Y4PdSn3 (Pmm2, orthorhombic) / r2SCAN / imaginary dielectric function ε2 (interband only) at 3 eV 11 / imaginary dielectric function ε2 (interband only) at 5 eV 8.9
Ba2Pd (P63mc, hexagonal) / r2SCAN+rVV10 / imaginary dielectric function ε2 (interband only) at 0.5 eV 36 / imaginary dielectric function ε2 (interband only) at 0.75 eV 25 / imaginary dielectric function ε2 (interband only) at 1 eV 23 / imaginary dielectric function ε2 (interband only) at 1.25 eV 17 / imaginary dielectric function ε2 (interband only) at 1.5 eV 10 / imaginary dielectric function ε2 (interband only) at 2 eV 10
ZrNbW (Imma, orthorhombic) / r2SCAN / imaginary dielectric function ε2 (interband only) at 3 eV 18 / imaginary dielectric function ε2 (interband only) at 5 eV 11
PdAu2Zn7 (P3m1, trigonal) / r2SCAN / imaginary dielectric function ε2 (interband only) at 3 eV 7.7 / imaginary dielectric function ε2 (interband only) at 5 eV 4.3
Zr4RhIr (I422, tetragonal) / r2SCAN / imaginary dielectric function ε2 (interband only) at 0.5 eV 87 / imaginary dielectric function ε2 (interband only) at 0.75 eV 69 / imaginary dielectric function ε2 (interband only) at 1 eV 41 / imaginary dielectric function ε2 (interband only) at 1.25 eV 37 / imaginary dielectric function ε2 (interband only) at 1.5 eV 26 / imaginary dielectric function ε2 (interband only) at 2 eV 25
Ru2AlP (Cmcm, orthorhombic) / r2SCAN / imaginary dielectric function ε2 (interband only) at 3 eV 13 / imaginary dielectric function ε2 (interband only) at 5 eV 8.2
h-HfRuP / r2SCAN / imaginary dielectric function ε2 (interband only) at 3 eV 18 / imaginary dielectric function ε2 (interband only) at 5 eV 10
Zr5S8 (C2/m, monoclinic) / r2SCAN / imaginary dielectric function ε2 (interband only) at 0.5 eV 17 / imaginary dielectric function ε2 (interband only) at 0.75 eV 16 / imaginary dielectric function ε2 (interband only) at 1 eV 14 / imaginary dielectric function ε2 (interband only) at 1.25 eV 13 / imaginary dielectric function ε2 (interband only) at 1.5 eV 7.6 / imaginary dielectric function ε2 (interband only) at 2 eV 3.3
MgVRh (P4/nmm, tetragonal) / r2SCAN / imaginary dielectric function ε2 (interband only) at 0.5 eV 26 / imaginary dielectric function ε2 (interband only) at 0.75 eV 41 / imaginary dielectric function ε2 (interband only) at 1 eV 62 / imaginary dielectric function ε2 (interband only) at 1.25 eV 57 / imaginary dielectric function ε2 (interband only) at 1.5 eV 52 / imaginary dielectric function ε2 (interband only) at 2 eV 30
Ni3Sn2Se2 (R-3m, rhombohedral) / r2SCAN / imaginary dielectric function ε2 (interband only) at 0.5 eV 47 / imaginary dielectric function ε2 (interband only) at 0.75 eV 30 / imaginary dielectric function ε2 (interband only) at 1 eV 22 / imaginary dielectric function ε2 (interband only) at 1.25 eV 24 / imaginary dielectric function ε2 (interband only) at 1.5 eV 23 / imaginary dielectric function ε2 (interband only) at 2 eV 16
W2Mn3Co (R-3m, rhombohedral) / r2SCAN / imaginary dielectric function ε2 (interband only) at 0.5 eV 71 / imaginary dielectric function ε2 (interband only) at 0.75 eV 53 / imaginary dielectric function ε2 (interband only) at 1 eV 46 / imaginary dielectric function ε2 (interband only) at 1.25 eV 44 / imaginary dielectric function ε2 (interband only) at 1.5 eV 39 / imaginary dielectric function ε2 (interband only) at 2 eV 32
RhSbSe (Pmn21, orthorhombic) / r2SCAN / imaginary dielectric function ε2 (interband only) at 0.5 eV 0.02 / imaginary dielectric function ε2 (interband only) at 0.75 eV 0.40 / imaginary dielectric function ε2 (interband only) at 1 eV 1.4 / imaginary dielectric function ε2 (interband only) at 1.25 eV 3.5 / imaginary dielectric function ε2 (interband only) at 1.5 eV 10 / imaginary dielectric function ε2 (interband only) at 2 eV 19
BaAu2Al2 (I4/mmm, tetragonal) / r2SCAN / imaginary dielectric function ε2 (interband only) at 3 eV 9.6 / imaginary dielectric function ε2 (interband only) at 5 eV 5.1
LaMg3Pd2 (C2/m, monoclinic) / r2SCAN / imaginary dielectric function ε2 (interband only) at 3 eV 6.9 / imaginary dielectric function ε2 (interband only) at 5 eV 4.2
MgHf3Zr2N6 (C2/m, monoclinic) / r2SCAN / imaginary dielectric function ε2 (interband only) at 0.5 eV 52 / imaginary dielectric function ε2 (interband only) at 0.75 eV 34 / imaginary dielectric function ε2 (interband only) at 1 eV 38 / imaginary dielectric function ε2 (interband only) at 1.25 eV 33 / imaginary dielectric function ε2 (interband only) at 1.5 eV 17 / imaginary dielectric function ε2 (interband only) at 2 eV 6.0
Ti2Pd9Sb (P4/mmm) / r2SCAN / imaginary dielectric function ε2 (interband only) at 0.5 eV 33 / imaginary dielectric function ε2 (interband only) at 0.75 eV 54 / imaginary dielectric function ε2 (interband only) at 1 eV 47 / imaginary dielectric function ε2 (interband only) at 1.25 eV 44 / imaginary dielectric function ε2 (interband only) at 1.5 eV 40 / imaginary dielectric function ε2 (interband only) at 2 eV 43
Pd5Te7 (C2/m, monoclinic) / r2SCAN / imaginary dielectric function ε2 (interband only) at 3 eV 6.7 / imaginary dielectric function ε2 (interband only) at 5 eV 5.5
Y4Ge2SeS (P2/m, monoclinic) / r2SCAN / imaginary dielectric function ε2 (interband only) at 0.5 eV 14 / imaginary dielectric function ε2 (interband only) at 0.75 eV 12 / imaginary dielectric function ε2 (interband only) at 1 eV 13 / imaginary dielectric function ε2 (interband only) at 1.25 eV 13 / imaginary dielectric function ε2 (interband only) at 1.5 eV 12 / imaginary dielectric function ε2 (interband only) at 2 eV 9.7
BaZnSn (P63/mmc, hexagonal) / r2SCAN / imaginary dielectric function ε2 (interband only) at 3 eV 14 / imaginary dielectric function ε2 (interband only) at 5 eV 6.9
NiP (Pbca, orthorhombic) / r2SCAN / imaginary dielectric function ε2 (interband only) at 0.5 eV 53 / imaginary dielectric function ε2 (interband only) at 0.75 eV 61 / imaginary dielectric function ε2 (interband only) at 1 eV 43 / imaginary dielectric function ε2 (interband only) at 1.25 eV 34 / imaginary dielectric function ε2 (interband only) at 1.5 eV 24 / imaginary dielectric function ε2 (interband only) at 2 eV 23
Zr2SbAs (R3m, rhombohedral) / r2SCAN / imaginary dielectric function ε2 (interband only) at 3 eV 13 / imaginary dielectric function ε2 (interband only) at 5 eV 9.8
La2ScAg2 (P4/mbm, tetragonal) / r2SCAN / imaginary dielectric function ε2 (interband only) at 3 eV 9.5 / imaginary dielectric function ε2 (interband only) at 5 eV 3.6
Y4Ni3Al16 (P4/mmm, tetragonal) / r2SCAN / imaginary dielectric function ε2 (interband only) at 3 eV 20 / imaginary dielectric function ε2 (interband only) at 5 eV 8.4
Ti2MoTc3 (P4/mmm) / r2SCAN / imaginary dielectric function ε2 (interband only) at 0.5 eV 35 / imaginary dielectric function ε2 (interband only) at 0.75 eV 33 / imaginary dielectric function ε2 (interband only) at 1 eV 34 / imaginary dielectric function ε2 (interband only) at 1.25 eV 32 / imaginary dielectric function ε2 (interband only) at 1.5 eV 47 / imaginary dielectric function ε2 (interband only) at 2 eV 31